DFT results

Experiment gives Rb2ZrSi2O7 (phase not stated) a density of 3.84 g/cm³.
Q: What does r²SCAN give for Rb2ZrSi2O7 (P21/m)?
A: The energy above the convex hull is 0.0 meV per atom, the cohesive energy (E<sub>coh</sub>) is 6.08 eV atom⁻¹ and the crystallographic density D<sub>x</sub> is 4.05 g cm⁻³.

Task: estimate the r2SCAN+rVV10 result for trigonal Cs3NaPu2Cl9 (cesium sodium plutonium chloride) (P-3m1).
Answer: DOS at the Fermi level (SOC included) 0.37 per eV per atom

Task: estimate the r2SCAN+rVV10 result for C<sub>2</sub>H<sub>10</sub>Cl<sub>4</sub>CuN<sub>2</sub> (#14).
Answer: occupation n_2p per N atom 3.9, DOS-weighted average of E − E<sub>VBM</sub> over occupied N 2p states -8.24 eV, occupation n_1s per H atom 0.5, DOS-weighted average of E − E<sub>VBM</sub> over occupied H 1s states -7.02 eV, occupation n_3d per Cu atom 9.4 and DOS-weighted average of E − E<sub>VBM</sub> over occupied Cu 3d states -2.23 eV

Q: What does r²SCAN give for YZn3Ga2 (C2/m)?
A: The CIELAB lightness is 81, the CIELAB a* is 2, the CIELAB b* is -1 and the CIELAB chroma is 2.

Task: estimate the r2SCAN+U+rVV10 result for Rb3Mn2Br7 (I4/mmm).
Answer: effective mass of electrons 0.42 m_0

Task: estimate the r²SCAN result for SrIr<sub>2</sub>As<sub>2</sub> (#139).
Answer: DOS at the Fermi level (SOC included) 0.35 per eV per atom

Q: What does r²SCAN give for 119Sn Mössbauer spectroscopy of Sr<sub>2</sub>Zn<sub>4</sub>In<sub>3</sub>Sn (#115)?
A: The δ<sub>IS</sub> (Sn, rel. to CaSnO<sub>3</sub> or SnO<sub>2</sub>) is 2.13 mm/s, the tin quadrupole splitting Δ is 1.04 mm/s, the EFG tensor eigenvalue V<sub>zz</sub> for Sn is -12.6 ×10²¹ V/m² and the asymmetry parameter of the electric field gradient at Sn is 0.00.

Q: What does r²SCAN give for SrDy2S4 (Pnma)?
A: The effective hole mass parallel to a is 0.51 m_0, the m<sub>h</sub>* along c is 1.4 m_0 and the m<sub>h</sub>* (∥ b) is 2.5 m_0.

Q: What does r²SCAN give for Pd<sub>4</sub>AuZn<sub>5</sub> (#123)?
A: The average interband ε₂ between 800 and 2500 nm is 22.

Q: What does r2SCAN+U give for TiTaO4 (Pc)?
A: The electron DOS effective mass is 2.5 m_0, the conduction-band effective DOS at 300 K is 9.7e+19 per cm³, the energy separation to the next conduction band of the same spin is 0.13 eV, the energy offset to the CBM of the other spin channel is 0.35 eV, the hole effective mass is 6.6 m_0 and the valence band DOS mass is 5.1 m_0.

Q: What does r²SCAN give for Au<sub>4</sub>Zn<sub>4</sub>Sn (#87)?
A: The interband part of Im ε(ω) at a photon energy of 0.5 eV is 113, the interband part of Im ε(ω) at a photon energy of 0.75 eV is 83, the interband part of Im ε(ω) at a photon energy of 1 eV is 66, the interband part of Im ε(ω) at a photon energy of 1.25 eV is 48, the interband part of Im ε(ω) at a photon energy of 1.5 eV is 34 and the interband part of Im ε(ω) at a photon energy of 2 eV is 19.

Q: What does r2SCAN+rVV10 give for NaAg<sub>2</sub>ThCl<sub>8</sub> (#10)?
A: The mean atomic volume is 26.4 A^3/atom.